DFT results

Calculations on La migration by the vacancy mechanism in Mo3Al [Pm-3n] (on Mo's site, paired with a vacancy of Mo) with optB86b-vdW on r2SCAN geometries (remark: not checked against measurements; activation energies built on it missed their lab check) yield an Em along [010] of 5.04 eV, an upper bound on the migration barrier for three-dimensional diffusion of 5.31 eV and a maximum saddle-point energy of the dopant-moving jumps, with the lowest dopant–vacancy pair as zero of 5.04 eV. With HSE06, we obtain for a regular Si-O bond near the interface of nitrided SiO2 on Si0.75Ge0.25(110) strained to Si (0.0 Å into the amorphous SiO2 from interface 1, total charge 0, reaction: among the atoms of Si-O + H2, a step that breaks H-H and forms Si-H and O-H) (remark: one path at one site in one model; a more direct path may be much lower; not checked against measurements) an energy at the top of the minimum-energy path relative to the unreacted neutral site and isolated H2 of 2.29 eV. Calculations on the band of the O-H stretch of weakly hydrogen-bonded OH bonded to Hf and three Mg (the lower in wavenumber of 2 such; one mode per cell) at the reacting site after the step O-H* + Hf(NMe2)4 → O-Hf(NMe2)3* + HNMe2 on (111) surface of MgO, hydroxylated with 13.1 bridging OH per nm² (0.9 nm² surface cell) with r2SCAN+rVV10 (remark: the product may have lower forms) yield a ⟨d⟩ of the stretching bonds of 0.966 Å, a bond-projected interatomic force constant in Cartesian coordinates of 47.4 eV/Å² and a H···O H-bond distance of 2.37 Å. Calculations on gaseous MoO(HCOO)(OH)Br2 with ωB97X-D3(BJ) yield a molecular dipole moment of 1.93 D.